Computed values

orthorhombic Ca₇Pd₂Au₂ [Imm2, no. 44] / r2SCAN / real part ε1 of the complex permittivity for 633 nm light -11 / imaginary part of the dielectric function at 633 nm 9.1
orthorhombic ZrBeCd [Cmcm, no. 63] / r2SCAN / average volume per atom 17.4 A^3/atom
UHf3N4 [R-3m] / r2SCAN / on-site magnetic moment m_U 1.59 μB
MnCu6Zn [C2/m] / r2SCAN / modulus of the zinc nuclear quadrupole coupling e²Qq/h 2.13 MHz / highest ν_NQR(Zn) 0.639 MHz
monoclinic Ga₂Se₂S [Cc, no. 9] / r2SCAN / avg. Bader vol. (Ga) 14.0 Å^3 / avg. Bader vol. (Se) 31.5 Å^3 / avg. Bader vol. (S) 31.0 Å^3
monoclinic C₁₁H₈FN₃O [Pc, no. 7] / r2SCAN+rVV10 / valence-band separation Ev1 − Ev2 0.00 eV
Ag2Zn2F7 [Fd-3m] / r2SCAN / average spin moment per Ag atom including induced moments 0.50 μB
Y3Fe7Co2 [R-3m] / r2SCAN / formation energy -0.04 eV atom⁻¹
Na4NpSb3Te8 [R-3m] / r2SCAN+rVV10 / number of 5s electrons per tellurium atom in filled states 1.8 / centroid of the occupied Te 5s PDOS (E_VBM = 0) -10.79 eV / number of 5p electrons per tellurium atom in filled states 4.6 / centroid of the occupied Te 5p PDOS (E_VBM = 0) -2.21 eV
orthorhombic CsCdCmSe₃ [Cmcm, no. 63] / r2SCAN+rVV10 / nearest-neighbour bond length d(Cd–Se) 2.60 Å / minimum Cm–Se interatomic distance 2.95 Å / nearest-neighbour bond length d(Cs–Se) 3.60 Å
La5Sn3O [I4/mcm] / r2SCAN / G 30.9 GPa / elastic modulus (E) 76.7 GPa / Poisson's coefficient ν 0.24 / crystallographic density Dx 6.38 g/cm3 / bulk modulus B 49.1 GPa / universal anisotropy 0.32
mullite-type YMn₂O₅ / HSE06 / calculated energy gap 3.08 eV; vs observed: optical gap = 1.21 eV